When amorphous Al0.9Tm0.1O1.5 on GaN is calculated with dielectric-dependent PBE0 (remark: a learned potential made the glass; 4f levels left out), the calculated energy gap of the insulator is 6.97 eV.

We ran dielectric-dependent PBE0 on amorphous BaO on GaN (remark: a learned potential made the glass) and found that its calculated energy gap of the insulator is 3.70 eV.

When Si$_{0.8}$Zn$_{0.2}$O$_{1.8}$/GaN is calculated with dielectric-dependent PBE0 (remark: a learned potential made the glass), the calculated energy gap of the insulator is 8.28 eV.

We ran dielectric-dependent PBE0 on AlBO$_3$/GaN (remark: a learned potential made the glass) and found that its calculated energy gap of the insulator is 8.48 eV.

When amorphous MgTiO3 on 4H-SiC is calculated with dielectric-dependent PBE0 (remark: a learned potential made the glass), the calculated energy gap of the insulator is 5.24 eV.

When MgO$_{0.61}$N$_{0.26}$/4H-SiC is calculated with dielectric-dependent PBE0 (remark: a learned potential made the glass), the calculated energy gap of the insulator is 3.25 eV.

When Si$_{0.6}$Zn$_{0.4}$O$_{1.6}$/4H-SiC is calculated with dielectric-dependent PBE0 (remark: a learned potential made the glass), the calculated energy gap of the insulator is 7.02 eV.

We ran dielectric-dependent PBE0 on Ti$_{0.7}$Sr$_{0.3}$O$_{1.7}$/4H-SiC (remark: a learned potential made the glass) and found that its calculated energy gap of the insulator is 5.09 eV.

When amorphous Al0.8Si0.2O1.37N0.15 on GaN is calculated with dielectric-dependent PBE0 (remark: a learned potential made the glass), the calculated energy gap of the insulator is 7.02 eV.

We ran dielectric-dependent PBE0 on amorphous Sc0.8Al0.2O1.5 on 4H-SiC (remark: a learned potential made the glass) and found that its calculated energy gap of the insulator is 6.04 eV.

When amorphous Nb1O1.82N0.45 on 4H-SiC is calculated with dielectric-dependent PBE0 (remark: a learned potential made the glass), the calculated energy gap of the insulator is 3.74 eV.

When amorphous Al0.5Sn0.5O1.5N0.17 on GaN is calculated with dielectric-dependent PBE0 (remark: a learned potential made the glass), the calculated energy gap of the insulator is 3.76 eV.

When amorphous BeSiO3 on GaN is calculated with dielectric-dependent PBE0 (remark: a learned potential made the glass), the calculated energy gap of the insulator is 8.98 eV.

We ran dielectric-dependent PBE0 on TiO$_2$/GaN (remark: a learned potential made the glass) and found that its calculated energy gap of the insulator is 4.66 eV.

When Zr$_{0.6}$Si$_{0.4}$O$_2$/4H-SiC is calculated with dielectric-dependent PBE0 (remark: a learned potential made the glass), the calculated energy gap of the insulator is 6.73 eV.

We ran dielectric-dependent PBE0 on Al$_{0.5}$Si$_{0.5}$O$_{0.7}$N$_{0.7}$/GaN (remark: a learned potential made the glass) and found that its calculated energy gap of the insulator is 5.86 eV.

We ran dielectric-dependent PBE0 on Al$_{0.5}$Si$_{0.5}$O$_{0.39}$N$_{0.91}$/GaN (remark: a learned potential made the glass) and found that its calculated energy gap of the insulator is 4.91 eV.

We ran dielectric-dependent PBE0 on Tm$_{0.7}$Si$_{0.3}$O$_{1.65}$/GaN (remark: a learned potential made the glass; 4f levels left out) and found that its calculated energy gap of the insulator is 6.50 eV.

We ran dielectric-dependent PBE0 on Si$_{0.6}$Al$_{0.4}$O$_{1.8}$/GaN (remark: a learned potential made the glass) and found that its calculated energy gap of the insulator is 8.71 eV.

We ran dielectric-dependent PBE0 on amorphous Zr1O1.45N0.36 on 4H-SiC (remark: a learned potential made the glass) and found that its calculated energy gap of the insulator is 4.14 eV.

We ran dielectric-dependent PBE0 on amorphous Ho0.7Si0.3O1.65 on GaN (remark: a learned potential made the glass; 4f levels left out) and found that its calculated energy gap of the insulator is 6.36 eV.

When Mg$_{0.7}$Sc$_{0.3}$O$_{1.15}$/GaN is calculated with dielectric-dependent PBE0 (remark: a learned potential made the glass), the calculated energy gap of the insulator is 5.81 eV.

When SiO$_2$/4H-SiC is calculated with dielectric-dependent PBE0 (remark: a learned potential made the glass), the calculated energy gap of the insulator is 9.83 eV.

When Y$_{0.6}$Al$_{0.4}$O$_{1.5}$/GaN is calculated with dielectric-dependent PBE0 (remark: a learned potential made the glass), the calculated energy gap of the insulator is 6.21 eV.

When Al$_2$Zn$_2$O$_5$/GaN is calculated with dielectric-dependent PBE0 (remark: a learned potential made the glass), the calculated energy gap of the insulator is 5.30 eV.

We ran dielectric-dependent PBE0 on amorphous Mg0.8Nd0.2O1.1 on GaN (remark: a learned potential made the glass; 4f levels left out) and found that its calculated energy gap of the insulator is 5.48 eV.

When GaYO$_3$/4H-SiC is calculated with dielectric-dependent PBE0 (remark: a learned potential made the glass), the calculated energy gap of the insulator is 5.42 eV.

When amorphous Sr0.7Zr0.3O1.3 on 4H-SiC is calculated with dielectric-dependent PBE0 (remark: a learned potential made the glass), the calculated energy gap of the insulator is 5.08 eV.

When Ti$_{0.8}$Nb$_{0.2}$O$_{2.1}$/4H-SiC is calculated with dielectric-dependent PBE0 (remark: a learned potential made the glass), the calculated energy gap of the insulator is 4.67 eV.

We ran dielectric-dependent PBE0 on Zr$_{0.9}$Ta$_{0.1}$O$_{2.05}$/GaN (remark: a learned potential made the glass) and found that its calculated energy gap of the insulator is 5.45 eV.

We ran dielectric-dependent PBE0 on HfO$_{1.22}$N$_{0.52}$/GaN (remark: a learned potential made the glass) and found that its calculated energy gap of the insulator is 4.31 eV.

We ran dielectric-dependent PBE0 on Sr$_{0.8}$Mg$_{0.2}$O/GaN (remark: a learned potential made the glass) and found that its calculated energy gap of the insulator is 4.58 eV.